DFT results

Task: estimate the r2SCAN+rVV10, from the Fermi surface result for Ti2Ge [P-62m].
Answer: ⟨ħω_p⟩ 2.66 eV

Task: estimate the r2SCAN, from the Fermi surface result for Co$_{5}$Ga [No. 12].
Answer: ⟨ħω_p⟩ 5.68 eV

Q: What does r2SCAN, from the Fermi surface give for Ir$_{2}$Ge$_{3}$ [No. 167]?
A: The ⟨ħω_p⟩ is 3.34 eV.

Task: estimate the r2SCAN, from the Fermi surface result for MgAg$_{2}$In [No. 225].
Answer: ⟨ħω_p⟩ 7.84 eV

Q: What does r2SCAN, from the Fermi surface give for ZrCuGe [No. 62]?
A: The ⟨ħω_p⟩ is 3.14 eV.

Q: What does r2SCAN, from the Fermi surface give for Nb$_{5}$Al$_{2}$C$_{3}$ [No. 166]?
A: The ⟨ħω_p⟩ is 3.30 eV.

Task: estimate the r2SCAN, from the Fermi surface result for NiRu$_{3}$ [No. 194].
Answer: ⟨ħω_p⟩ 5.28 eV

Task: estimate the r2SCAN, from the Fermi surface result for Nb$_{3}$Se$_{2}$ [No. 139].
Answer: ⟨ħω_p⟩ 4.14 eV

Task: estimate the r2SCAN, from the Fermi surface result for CaPd$_{2}$Si [No. 62].
Answer: ⟨ħω_p⟩ 3.69 eV

Q: What does r2SCAN, from the Fermi surface give for BaCuGe [No. 187]?
A: The ⟨ħω_p⟩ is 4.22 eV.

Task: estimate the r2SCAN, from the Fermi surface result for Sc$_{3}$CoC$_{4}$ [No. 71].
Answer: ⟨ħω_p⟩ 2.27 eV

Q: What does r2SCAN, from the Fermi surface give for TiTaN$_{2}$ [No. 166]?
A: The ⟨ħω_p⟩ is 8.95 eV.

Q: What does r2SCAN, from the Fermi surface give for Y$_{3}$MgN [No. 221]?
A: The ⟨ħω_p⟩ is 1.82 eV.

Task: estimate the r2SCAN, from the Fermi surface result for Ra$_{2}$Ge [No. 225].
Answer: ⟨ħω_p⟩ 0.56 eV

Q: What does r2SCAN, from the Fermi surface give for Ti$_{3}$AlC [No. 221]?
A: The ⟨ħω_p⟩ is 3.14 eV.

Q: What does r2SCAN, from the Fermi surface give for SrPd$_{3}$Zn$_{2}$ [No. 191]?
A: The ⟨ħω_p⟩ is 5.23 eV.